DFT-PBE predicts that YGaO3 in R-3c has a relative permittivity εr (electronic contribution, averaged over directions) of 4.635, a zero-frequency electronic refractive index (directional average) of 2.153 and a Δn (ne − no) of -0.082.